Calculated properties

Ba(ClO3)2·H2O (space group C2/c) / r²SCAN / CBM effective mass 2.60 m_e
SnGeCl4 (space group C2/m) / r²SCAN+rVV10 / CBM effective mass 0.64 m_e
C14H14FeO7 (space group No. 4) / r²SCAN+rVV10 / CBM effective mass 13.00 m_e
AlPO4-31 (space group R-3) / r²SCAN / CBM effective mass 0.62 m_e
C18S2F10 (space group No. 2) / r²SCAN+rVV10 / CBM effective mass 2.90 m_e
Li2AcPuO6 (space group No. 148) / r²SCAN / CBM effective mass 15.00 m_e
C28H40N2 (space group No. 2) / r²SCAN+rVV10 / CBM effective mass 43.00 m_e
La3IO8 (space group Cmcm) / r²SCAN / CBM effective mass 1.00 m_e
TiSnS3 (space group No. 62) / r²SCAN+rVV10 / CBM effective mass 1.10 m_e
K3Ca2NpSe6 (space group C2/m) / r²SCAN+rVV10 / CBM effective mass 3.80 m_e
Na2MnTiF8 (space group No. 65) / r²SCAN+U / CBM effective mass 34.00 m_e
C2H5K2NO5S2 (space group P21/c) / r²SCAN+rVV10 / CBM effective mass 3.20 m_e
Tl2ReF6 (space group No. 164) / r²SCAN / CBM effective mass 19.00 m_e
NaMo(SO4)2 (space group P-3) / r²SCAN+U / CBM effective mass 9.20 m_e
KAgNpTe3 (space group Cmcm) / r²SCAN+rVV10 / CBM effective mass 4.90 m_e
Ba3La2MoO9 (space group No. 164) / r²SCAN / CBM effective mass 1.40 m_e
Y3RhO6 (space group No. 148) / r²SCAN / CBM effective mass 4.50 m_e
Rb2TiBr6 (rubidium hexabromotitanate(IV)) (space group No. 225) / r²SCAN+rVV10 / CBM effective mass 2.60 m_e
C4H4N2O3 (space group No. 14) / r²SCAN+rVV10 / CBM effective mass 3.60 m_e
Zn3SnS2F6 (space group No. 164) / r²SCAN / CBM effective mass 0.50 m_e
ZnGa2Cl6 (space group No. 15) / r²SCAN+rVV10 / CBM effective mass 1.50 m_e
Y4CuO7 (space group C2/m) / r²SCAN / CBM effective mass 2.60 m_e
CdFe2F6 (space group P42/mnm) / r²SCAN+U / CBM effective mass 0.52 m_e
Rb4AgCu3F12 (space group I4/mmm) / r²SCAN / CBM effective mass 1.80 m_e